Relaxed structures from a DFT study of Zn on Hf's site near the interface of amorphous HfO2 on amorphous InGaZn4O7

They can include metastable forms and reference structures, such as a clean host or a free molecule. Learned potentials proposed many of the starting structures, and made any amorphous part.

A periodic cell (Ga11Hf39In11O157Zn45, charge +1, net moment 1 μB), relaxed in r2SCAN:
263
Lattice="11 0 0 0 11 0 0 0 26.5684" pbc="T T T"
O 4.961 8.701 0.324
O 3.096 6.683 0.552
O 0.067 7.234 0.631
In 1.403 2.617 0.849
O 9.499 9.521 0.945
Zn 10.945 10.864 0.958
Zn 7.354 6.914 1.145
O 1.799 9.99 1.117
O 6.184 8.548 1.161
O 6.087 5.468 1.31
O 1.432 4.595 1.44
Zn 5.907 1.872 1.455
Zn 2.709 8.375 1.492
In 7.613 10.436 1.549
O 5.31 0.033 1.693
Zn 3.353 0.158 1.691
O 10.811 1.611 2.011
Zn 4.362 6.037 1.981
Zn 10.113 7.978 2.225
O 7.762 1.416 2.256
O 2.594 1.826 2.404
O 5.38 3.218 2.688
O 8.854 4.114 2.689
Zn 6.881 4.358 2.727
Ga 9.233 2.337 2.775
O 8.387 7.235 2.751
O 3.988 7.769 2.908
Zn 5.234 9.197 2.917
Zn 1.411 5.188 3.231
O 3.406 5.377 3.622
O 6.983 9.918 3.59
Zn 0.958 1.782 3.672
In 3.651 3.192 3.721
O 0.062 6.505 3.681
O 10.219 9.17 3.935
O 3.97 10.517 3.949
In 8.996 5.716 4.13
Zn 5.726 0.367 4.298
O 1.627 3.499 4.39
O 9.897 1.857 4.513
O 7.052 4.893 4.641
O 2.109 8.361 4.633
Zn 8.179 8.77 4.569
Ga 3.493 6.981 4.673
Zn 10.107 10.943 4.722
Ga 0.338 7.947 4.809
O 1.256 0.308 5.075
O 4.927 2.074 5.062
Ga 2.721 10.035 5.147
Zn 6.28 3.379 5.464
O 5.009 7.407 5.65
O 8.243 7.205 5.673
Zn 0.999 4.672 5.891
O 10.006 4.958 5.867
Zn 9.516 3.065 6.09
Zn 6.474 6.166 6.087
O 8.846 10.357 6.092
O 2.357 6.084 6.235
O 5.982 10.854 6.316
Ga 1.152 1.358 6.627
O 0.048 7.919 6.613
O 7.72 2.42 6.71
Zn 5.331 8.998 6.712
Zn 4.641 1.267 6.783
Ga 7.646 0.501 6.913
O 0.432 3.003 6.915
O 5.317 4.531 6.88
O 3.284 9.522 6.877
In 9.427 6.565 7.338
O 2.812 1.146 7.406
Zn 10.168 9.57 7.389
Zn 3.669 5.289 7.493
Zn 1.947 7.671 7.56
O 0.045 0.321 7.684
O 7.605 5.524 7.972
O 6.316 8.346 8.317
In 6.562 3.653 8.399
O 5.206 2.023 8.497
Ga 2.647 10.473 8.464
O 7.67 0.272 8.727
Zn 0.615 3.887 8.709
O 10.676 5.579 8.732
O 3.447 6.911 8.828
O 9.367 8.391 8.761
O 1.421 9.118 8.823
O 2.579 4.159 8.882
Zn 3.291 2.368 9.205
Ga 0.216 0.933 9.427
Zn 4.615 8.365 9.416
Zn 5.731 0.558 9.625
In 6.722 6.463 9.602
O 4.179 10.261 9.589
O 2.018 0.788 9.832
O 10.655 2.604 9.812
In 7.683 9.353 9.792
O 5.322 4.907 10.02
In 10.924 8.95 10.315
Zn 8.266 1.365 10.406
O 7.356 3.129 10.393
In 3.27 5.524 10.444
O 10.078 10.889 10.37
Ga 10.276 5.922 10.467
O 6.041 8.013 10.833
O 8.421 6.125 10.876
O 4.061 2.109 11.033
O 6.899 0 11.087
O 0.536 7.119 11.07
Zn 5.563 3.37 11.35
O 8.925 8.88 11.502
In 3.318 10.997 11.524
Zn 8.411 4.267 11.627
O 10.414 4.558 11.723
Zn 10.776 2.634 11.77
O 1.575 9.809 11.922
O 2.284 4.607 12.082
O 3.708 6.907 12.084
Zn 2.063 7.971 12.161
Zn 9.403 10.642 12.238
O 9.081 1.614 12.279
Zn 2.745 2.681 12.4
Zn 8.302 7.387 12.537
Ga 5.168 7.962 12.55
O 4.706 9.749 12.58
Zn 6.374 10.793 12.935
O 1.019 1.842 12.987
Zn 0.566 5.458 13.061
O 5.147 4.024 13.16
O 6.543 7.04 13.406
O 3.721 0.957 13.455
O 8.189 4.12 13.562
Zn 3.49 5.136 13.608
Zn 1.048 10.888 13.689
O 6.548 1.625 13.778
Ga 8.277 2.287 13.848
O 1.391 7.132 13.769
O 9.56 6.674 13.864
O 10.213 9.996 13.871
Zn 6.488 5.096 13.971
Zn 10.746 8.143 14.302
O 7.155 9.607 14.285
O 2.965 3.226 14.4
O 10.95 4.29 14.646
Zn 4.086 10.278 14.596
Hf 4.816 2.245 14.672
O 4.52 8.223 14.728
O 2.189 9.754 14.883
Hf 1.152 2.713 15
O 9.321 1.545 15.17
Hf 9.296 5.28 15.334
O 3.121 5.774 15.438
Hf 2.582 7.732 15.399
Hf 8.745 10.346 15.357
Hf 6.511 7.854 15.511
O 0.982 0.88 15.627
O 7.275 5.905 15.604
O 4.782 0.698 16.016
O 5.137 3.778 16.039
O 0.642 7.984 16.139
O 8.488 8.348 16.074
O 8.225 3.784 16.245
O 7.553 0.481 16.548
O 10.232 10.031 16.637
O 1.882 3.313 16.828
Hf 1.308 10.281 16.861
O 5.394 6.558 17.017
O 5.892 9.102 17.007
Hf 3.426 4.642 17.11
O 9.84 6.031 17.13
Hf 8.761 2.084 17.206
O 2.892 8.759 17.184
Hf 6.62 4.716 17.373
Hf 10.086 8.044 17.43
Hf 5.862 0.067 17.656
O 1.967 0.674 18.108
O 10.304 3.509 18.053
Hf 4.471 7.924 18.174
O 10.182 1.046 18.297
O 7.269 2.843 18.331
O 3.001 6.215 18.331
Hf 0.959 2.299 18.536
O 4.918 4.268 18.511
O 0.307 9.39 18.659
O 7.72 5.816 18.766
O 8.722 8.655 18.864
O 4.693 9.886 18.938
O 7.509 0.238 19.019
O 5.111 1.493 19.21
Hf 9.611 5.069 19.189
O 2.346 3.784 19.256
O 0.341 6.844 19.378
Hf 9.411 10.61 19.508
O 5.66 7.444 19.805
Hf 4.224 3.237 20.11
Hf 1.903 5.666 20.095
Hf 7.707 7.593 20.222
Hf 7.22 1.946 20.319
O 8.685 3.591 20.357
Hf 1.059 8.734 20.384
O 0.639 1.957 20.542
Hf 4.33 10.979 20.518
O 2.8 7.576 20.618
O 2.374 10.293 20.634
O 10.985 4.645 20.745
O 8.989 1.063 20.853
O 9.029 6.336 20.946
O 5.933 3.396 21.141
O 10.859 10.304 21.064
O 3.342 1.666 21.19
O 3.631 5.001 21.218
O 8.682 9.244 21.269
O 6.154 0.449 21.401
Hf 10.017 2.701 21.579
Hf 4.741 7.452 21.634
Hf 1.605 0.713 21.902
O 4.611 9.465 21.919
O 0.022 7.949 22.123
O 6.891 8.25 22.077
O 1.435 5.94 22.34
Hf 10.29 5.88 22.445
O 6.013 6.035 22.489
O 7.883 2.538 22.667
Hf 9.983 9.868 22.94
O 10.85 1.149 22.987
O 1.804 3.241 22.978
Hf 6.603 4.115 22.98
Hf 6.289 10.187 22.956
O 1.445 9.768 23.116
O 10.35 3.921 23.204
Hf 2.99 4.72 23.166
O 3.628 7.17 23.284
O 8.377 5.504 23.512
Hf 1.628 7.713 23.513
O 8.209 10.822 23.475
O 4.685 3.601 23.669
O 2.421 0.962 23.849
O 8.948 8.276 23.864
Hf 7.211 7.158 24.038
O 5.624 0.713 24.144
O 5.751 8.655 24.39
Hf 0.554 2.538 24.496
Hf 7.799 1.478 24.648
O 0.107 6.817 24.611
Hf 4.037 1.984 24.902
Zn 9.162 4.161 24.919
O 2.574 5.795 24.867
O 7.213 3.542 24.957
O 10.782 9.76 24.96
O 9.548 2.114 25.124
O 5.708 6.042 25.143
O 2.518 8.57 25.212
Hf 1.843 10.498 25.156
Hf 4.19 7.309 25.363
O 2.39 3.029 25.582
O 0.009 4.195 25.757
Hf 9.865 8.152 25.762
O 3.592 0.256 26.025
O 8.14 7.133 25.968
O 0.774 1.02 26.079
Zn 5.424 10.516 26.101
O 7.258 0.236 26.2
Zn 5.926 4.393 26.225
O 5.126 2.639 26.419
Hf 1.186 5.752 26.369

A periodic cell (Ga11Hf39In11O157Zn45), relaxed in r2SCAN:
263
Lattice="11 0 0 0 11 0 0 0 26.5684" pbc="T T T"
O 4.899 8.768 0.287
O 3.026 6.689 0.587
O 0.012 7.245 0.61
In 1.495 2.604 0.802
O 9.462 9.543 0.911
Zn 10.922 10.879 0.939
Zn 7.287 6.935 1.135
O 1.796 10.025 1.084
O 6.091 8.581 1.159
Zn 6.009 1.834 1.278
O 1.443 4.578 1.4
O 6.062 5.45 1.357
Zn 3.451 0.168 1.484
Zn 2.695 8.429 1.546
In 7.535 10.4 1.559
O 5.314 0.138 2.009
O 10.87 1.614 1.988
Zn 4.349 6.049 1.985
O 7.824 1.377 2.243
Zn 10.052 7.996 2.197
O 2.651 1.785 2.353
O 5.479 3.07 2.691
O 8.877 4.081 2.683
Zn 6.904 4.296 2.717
O 8.371 7.183 2.718
Ga 9.28 2.307 2.757
O 3.954 7.753 2.907
Zn 5.253 9.12 3.092
Zn 1.403 5.137 3.204
Zn 1.02 1.718 3.636
In 3.695 3.178 3.649
O 3.412 5.343 3.598
O 7.016 9.849 3.591
O 0.06 6.454 3.67
O 10.219 9.132 3.924
Zn 5.626 0.536 3.998
In 8.996 5.689 4.111
O 4.059 10.366 4.185
O 1.653 3.454 4.345
O 9.928 1.823 4.5
O 7.057 4.86 4.633
O 2.087 8.311 4.633
Zn 8.185 8.77 4.626
Ga 3.469 6.935 4.684
Zn 10.11 10.912 4.71
Ga 0.319 7.895 4.797
O 1.256 0.261 5.074
O 4.891 2.088 5.068
Ga 2.69 9.963 5.224
Zn 6.281 3.35 5.466
O 5.013 7.384 5.611
O 8.253 7.169 5.673
Zn 1.015 4.62 5.853
O 10.017 4.922 5.853
Zn 9.524 3.029 6.067
Zn 6.475 6.141 6.069
O 8.866 10.321 6.098
O 2.37 6.036 6.214
O 5.991 10.823 6.332
Ga 1.158 1.319 6.622
O 0.052 7.885 6.611
Zn 5.341 8.995 6.646
Zn 4.647 1.182 6.743
O 7.729 2.389 6.701
Ga 7.638 0.463 6.899
O 0.457 2.973 6.902
O 5.337 4.532 6.885
O 3.225 9.395 6.948
In 9.441 6.523 7.332
O 2.82 1.063 7.388
Zn 10.183 9.538 7.406
Zn 3.67 5.255 7.493
Zn 1.957 7.666 7.559
O 0.043 0.301 7.69
O 7.636 5.477 7.982
O 6.312 8.306 8.286
In 6.572 3.616 8.391
O 5.201 1.994 8.47
Ga 2.628 10.431 8.494
O 7.682 0.248 8.725
Zn 0.628 3.862 8.699
O 10.697 5.558 8.733
O 3.434 6.881 8.825
O 9.359 8.362 8.768
O 2.593 4.127 8.878
O 1.376 9.096 8.855
Zn 3.307 2.334 9.188
Ga 0.217 0.914 9.432
Zn 4.618 8.34 9.375
Zn 5.734 0.532 9.599
In 6.73 6.439 9.582
O 4.176 10.233 9.599
O 2.021 0.775 9.831
O 10.664 2.59 9.81
In 7.669 9.33 9.783
O 5.33 4.888 10.02
In 10.895 8.932 10.344
Zn 8.266 1.333 10.418
O 7.355 3.099 10.391
In 3.281 5.503 10.445
O 10.075 10.888 10.393
Ga 10.275 5.897 10.464
O 6.045 7.997 10.809
O 8.421 6.107 10.874
O 4.06 2.098 11.03
O 0.512 7.101 11.102
O 6.886 10.986 11.085
Zn 5.565 3.35 11.353
O 8.914 8.877 11.505
In 3.33 10.986 11.531
Zn 8.407 4.243 11.622
O 10.409 4.535 11.721
Zn 10.765 2.612 11.773
O 1.582 9.802 11.929
O 2.284 4.602 12.077
O 3.713 6.903 12.073
Zn 2.065 7.962 12.164
O 9.071 1.599 12.306
Zn 9.39 10.63 12.265
Zn 2.739 2.671 12.393
Zn 8.309 7.373 12.534
Ga 5.178 7.956 12.528
O 4.721 9.741 12.582
Zn 6.382 10.796 12.947
O 1.02 1.823 12.98
Zn 0.556 5.463 13.053
O 5.14 4.022 13.159
O 6.546 7.045 13.399
O 3.734 0.948 13.46
O 8.177 4.107 13.553
Zn 3.473 5.125 13.621
Zn 1.049 10.872 13.693
O 6.546 1.628 13.794
O 1.406 7.123 13.776
Ga 8.28 2.278 13.889
O 9.567 6.665 13.857
O 10.216 9.977 13.889
Zn 6.48 5.101 13.958
Zn 10.755 8.122 14.335
O 7.184 9.608 14.287
O 2.954 3.216 14.387
O 10.945 4.276 14.624
Zn 4.086 10.274 14.599
Hf 4.811 2.257 14.682
O 4.531 8.231 14.74
O 2.19 9.741 14.88
Hf 1.141 2.7 14.996
O 9.352 1.547 15.2
Hf 9.281 5.251 15.312
Hf 2.597 7.729 15.41
Hf 8.769 10.325 15.395
O 3.12 5.768 15.452
Hf 6.527 7.868 15.515
O 1.001 0.867 15.625
O 7.267 5.905 15.587
O 4.766 0.71 16.026
O 5.114 3.786 16.055
O 8.492 8.349 16.11
O 8.204 3.758 16.226
O 0.662 7.954 16.155
O 7.536 0.495 16.514
O 10.267 10 16.666
O 1.863 3.317 16.816
Hf 1.33 10.279 16.876
O 5.407 6.594 17.012
O 5.908 9.13 17.014
Hf 3.401 4.659 17.146
O 9.809 6.019 17.08
Hf 8.746 2.068 17.245
O 2.921 8.787 17.179
Hf 6.623 4.748 17.367
Hf 10.137 8.008 17.482
Hf 5.857 0.104 17.656
O 1.971 0.682 18.118
O 10.277 3.521 18.08
Hf 4.499 7.96 18.173
O 10.197 1.04 18.3
O 7.281 2.933 18.349
O 2.995 6.262 18.351
Hf 0.937 2.302 18.525
O 4.919 4.319 18.514
O 0.406 9.338 18.675
O 7.726 5.882 18.75
O 8.779 8.698 18.911
O 7.552 0.368 18.964
O 4.726 9.921 18.962
O 5.114 1.533 19.197
O 2.34 3.835 19.215
Hf 9.624 5.133 19.173
O 0.229 6.731 19.226
Hf 9.377 10.63 19.594
O 5.63 7.418 19.814
Hf 4.21 3.272 20.099
Hf 1.844 5.695 20.094
Hf 7.685 7.645 20.223
Hf 7.242 2.045 20.308
O 8.674 3.686 20.409
Hf 1.124 8.87 20.442
O 0.647 2.022 20.529
Hf 4.395 0.02 20.563
O 2.729 7.576 20.688
O 2.435 10.363 20.705
O 9.007 1.172 20.848
O 10.972 4.694 20.776
O 9.01 6.414 20.954
O 5.917 3.443 21.13
O 10.897 10.402 21.076
O 3.379 1.721 21.192
O 3.545 4.972 21.261
O 8.413 9.555 21.294
O 6.23 0.524 21.366
Hf 10.033 2.785 21.58
Hf 4.743 7.396 21.678
O 4.791 9.451 21.831
Hf 1.621 0.828 21.926
O 0.012 7.973 22.058
O 6.795 7.971 22.085
O 1.408 5.927 22.393
Hf 10.227 5.945 22.489
Hf 6.707 10.022 22.605
O 7.889 2.57 22.701
O 5.806 5.925 22.676
O 1.695 3.108 22.887
Hf 10.009 9.9 22.918
O 10.848 1.171 23.02
Hf 6.541 4.085 22.998
O 1.409 9.764 23.107
O 10.315 3.979 23.234
Hf 2.871 4.596 23.183
O 3.637 7.378 23.367
O 8.324 5.524 23.509
Hf 1.615 7.727 23.488
O 4.609 3.564 23.649
O 8.325 10.883 23.591
O 2.546 0.873 23.812
O 8.93 8.274 23.8
O 5.705 0.825 24.065
Hf 7.144 7.147 24.083
O 6.023 8.889 24.347
Hf 0.442 2.567 24.527
Hf 7.726 1.494 24.645
O 0.063 6.836 24.576
Hf 4.103 1.907 24.839
Zn 9.082 4.192 24.931
O 2.551 5.797 24.853
O 10.759 9.792 24.945
O 7.128 3.586 24.99
Hf 1.837 10.5 25.14
O 9.48 2.178 25.183
O 5.66 6.172 25.287
O 2.384 8.551 25.27
O 2.342 3.035 25.448
Hf 4.05 7.296 25.447
Zn 5.532 10.345 25.619
Hf 9.837 8.18 25.725
O 10.95 4.251 25.759
O 3.667 0.181 25.999
O 0.775 1.032 26.046
O 8.122 7.165 25.976
O 7.104 0.362 26.291
Zn 5.843 4.422 26.25
O 4.995 2.694 26.438
Hf 1.13 5.77 26.361

A periodic cell (Ga11Hf39In11O157Zn45, charge -1, net moment 1 μB), relaxed in r2SCAN:
263
Lattice="11 0 0 0 11 0 0 0 26.5684" pbc="T T T"
O 4.406 8.624 0.232
O 10.969 7.166 0.56
O 2.96 6.496 0.676
O 9.695 9.549 0.818
In 1.474 2.532 0.872
O 6.844 8.916 0.899
Zn 0.148 10.806 1.035
Zn 7.397 7.079 1.106
Zn 5.881 1.787 1.298
O 6.191 5.569 1.34
O 1.887 10.019 1.433
O 1.284 4.5 1.485
Zn 2.864 8.401 1.466
In 7.89 10.557 1.471
O 5.245 0.098 2.005
O 10.886 1.577 2.031
Zn 4.435 6.04 1.973
O 7.856 1.498 2.114
Zn 10.155 7.988 2.164
Zn 3.322 0.053 2.254
Zn 5.568 9.105 2.366
O 2.614 1.873 2.494
O 5.4 3.235 2.538
Ga 9.317 2.365 2.732
O 8.906 4.127 2.664
Zn 6.927 4.331 2.687
O 8.464 7.222 2.779
O 4.247 7.83 2.902
Zn 1.486 5.165 3.243
O 7.128 9.954 3.546
O 3.459 5.431 3.625
Zn 0.988 1.824 3.745
In 3.752 3.214 3.721
O 0.117 6.464 3.69
O 10.276 9.15 3.893
Zn 5.709 0.244 4.123
In 9.06 5.684 4.117
O 3.84 10.669 4.169
Zn 8.183 8.636 4.388
O 9.912 1.871 4.489
O 1.722 3.515 4.462
O 7.098 4.871 4.62
Ga 3.638 7.073 4.583
O 2.169 8.321 4.598
Zn 10.081 10.922 4.687
Ga 0.381 7.922 4.782
O 5.032 2.078 5.007
O 1.166 0.269 5.127
Ga 2.638 9.998 5.261
Zn 6.359 3.357 5.463
O 8.273 7.191 5.664
O 5.032 7.364 5.742
Zn 1.027 4.666 5.93
O 10.029 4.939 5.883
Zn 9.534 3.044 6.088
Zn 6.529 6.135 6.083
O 8.907 10.422 6.135
O 2.328 6.065 6.324
O 5.987 10.826 6.312
O 0.07 7.943 6.593
Zn 4.643 1.242 6.69
Ga 1.15 1.326 6.666
O 7.746 2.415 6.738
Zn 5.377 8.998 6.699
Ga 7.637 0.489 6.907
O 0.422 2.965 6.942
O 5.354 4.517 6.878
O 3.233 9.425 6.947
In 9.461 6.563 7.324
O 2.837 1.093 7.392
Zn 10.161 9.564 7.377
Zn 3.704 5.293 7.464
Zn 1.979 7.648 7.574
O 0.143 0.245 7.771
O 7.637 5.513 7.976
O 6.338 8.342 8.333
In 6.578 3.631 8.396
O 5.216 1.997 8.452
Ga 2.631 10.439 8.496
O 7.672 0.259 8.733
Zn 0.643 3.885 8.717
O 10.691 5.575 8.743
O 9.383 8.383 8.77
O 2.604 4.129 8.888
O 3.505 6.88 8.857
O 1.47 9.04 8.921
Zn 3.332 2.342 9.18
Zn 4.625 8.361 9.421
Ga 0.242 0.929 9.482
Zn 5.74 0.541 9.592
In 6.725 6.456 9.587
O 4.191 10.251 9.602
O 10.675 2.604 9.826
In 7.684 9.343 9.798
O 2.048 0.78 9.853
O 5.352 4.883 10.029
In 10.915 8.939 10.33
Zn 8.268 1.343 10.419
O 7.37 3.109 10.393
In 3.3 5.497 10.443
O 10.085 10.892 10.41
Ga 10.266 5.915 10.47
O 6.047 7.995 10.844
O 8.413 6.122 10.881
O 4.08 2.106 11.032
O 0.496 7.112 11.129
O 6.891 10.997 11.093
Zn 5.582 3.352 11.359
O 8.915 8.879 11.511
In 3.337 10.99 11.533
Zn 8.399 4.264 11.631
O 10.399 4.555 11.732
Zn 10.76 2.638 11.786
O 1.588 9.808 11.942
O 2.278 4.605 12.069
O 3.712 6.891 12.101
Zn 2.067 7.965 12.17
O 9.072 1.612 12.304
Zn 9.391 10.636 12.266
Zn 2.745 2.679 12.383
Zn 8.297 7.383 12.546
Ga 5.172 7.953 12.556
O 4.715 9.74 12.589
Zn 6.377 10.795 12.946
O 1.023 1.836 12.969
Zn 0.552 5.482 13.057
O 5.144 4.026 13.157
O 6.542 7.044 13.424
O 3.728 0.947 13.461
O 8.17 4.121 13.561
Zn 3.481 5.144 13.597
Zn 1.049 10.876 13.69
O 6.542 1.63 13.792
O 1.401 7.136 13.786
Ga 8.271 2.292 13.876
O 9.557 6.681 13.875
O 10.207 9.986 13.886
Zn 6.471 5.1 13.988
Zn 10.754 8.139 14.336
O 7.164 9.616 14.297
O 2.956 3.221 14.382
O 10.934 4.288 14.63
Zn 4.083 10.275 14.61
Hf 4.807 2.255 14.68
O 4.521 8.235 14.746
O 2.186 9.739 14.888
Hf 1.141 2.714 14.982
O 9.321 1.548 15.192
Hf 9.282 5.277 15.337
O 3.122 5.769 15.424
Hf 2.587 7.727 15.434
Hf 8.75 10.338 15.389
Hf 6.507 7.869 15.54
O 0.989 0.877 15.595
O 7.264 5.915 15.612
O 4.771 0.715 16.03
O 5.12 3.791 16.032
O 8.477 8.362 16.117
O 8.2 3.779 16.229
O 0.652 7.95 16.161
O 7.551 0.479 16.57
O 10.266 10.012 16.629
O 1.847 3.33 16.804
Hf 1.322 10.299 16.868
O 5.383 6.593 17.022
O 5.884 9.126 17.028
Hf 3.397 4.652 17.117
O 9.817 6.041 17.113
Hf 8.745 2.095 17.232
O 2.903 8.806 17.195
Hf 6.608 4.739 17.38
Hf 10.118 8.044 17.482
Hf 5.85 0.096 17.681
O 1.954 0.722 18.081
O 10.267 3.534 18.052
Hf 4.463 7.946 18.206
O 10.161 1.049 18.304
O 7.255 2.889 18.336
O 2.967 6.248 18.286
Hf 0.919 2.326 18.523
O 4.895 4.288 18.5
O 7.698 5.846 18.744
O 0.351 9.405 18.657
O 8.756 8.698 18.907
O 7.487 0.311 19.041
O 4.728 9.91 18.977
O 5.095 1.52 19.223
O 2.326 3.826 19.216
Hf 9.594 5.137 19.181
O 0.269 6.842 19.281
Hf 9.361 10.628 19.588
O 5.632 7.414 19.816
Hf 4.191 3.264 20.106
Hf 1.845 5.701 20.081
Hf 7.223 2.03 20.334
Hf 7.666 7.674 20.259
O 8.671 3.666 20.367
Hf 1.095 8.816 20.388
O 0.651 2.025 20.523
Hf 4.367 0.003 20.571
O 2.777 7.608 20.553
O 2.408 10.351 20.569
O 10.971 4.69 20.732
O 8.997 1.156 20.853
O 9.018 6.429 20.916
O 5.909 3.46 21.11
O 10.896 10.385 21.066
O 3.343 1.702 21.206
O 3.582 5.051 21.176
O 8.358 9.536 21.28
O 6.174 0.564 21.465
Hf 10.032 2.779 21.574
Hf 4.696 7.391 21.669
O 4.757 9.451 21.849
Hf 1.593 0.745 21.868
O 6.743 7.943 22.105
O 10.967 8.045 22.069
O 1.411 6.012 22.296
Hf 10.226 5.936 22.481
O 7.874 2.581 22.655
O 5.699 5.902 22.681
Hf 6.652 9.987 22.689
O 10.841 1.207 22.943
Hf 9.905 9.902 22.865
O 1.748 3.351 22.989
Hf 6.544 4.108 22.986
O 1.719 9.776 23.024
O 10.3 3.985 23.205
Hf 2.986 4.769 23.156
O 3.554 7.328 23.35
O 8.266 5.53 23.401
Hf 1.537 7.771 23.493
O 4.621 3.537 23.634
O 8.296 10.913 23.563
O 2.324 1.079 23.808
O 8.826 8.319 23.79
O 5.751 0.825 23.912
Hf 7.094 7.118 24.121
O 6.051 8.906 24.392
Hf 0.555 2.513 24.495
O 10.953 6.753 24.474
Hf 7.779 1.553 24.627
O 10.829 9.671 24.707
Hf 4.036 1.95 24.895
Zn 9.144 4.2 24.911
O 2.46 5.741 24.872
O 7.2 3.626 24.973
O 9.557 2.12 25.128
Hf 1.947 10.485 25.055
O 5.604 6.171 25.282
O 2.165 8.451 25.312
Hf 3.927 7.25 25.511
O 2.384 2.971 25.616
Hf 9.851 8.135 25.644
O 3.774 0.088 25.697
O 10.98 4.155 25.74
O 8.229 6.962 25.891
O 0.842 0.906 26.056
Zn 5.605 10.001 26.056
O 7.003 0.485 26.197
Zn 5.921 4.469 26.273
O 5.073 2.726 26.369
Hf 1.105 5.677 26.423
